DFT results

Q: What does OFR2 give for orthorhombic IrW3O8 (Immm) (remark: doubtful: it includes the strain energy of another functional's geometry)?
A: The formation energy is -1.66 eV/atom.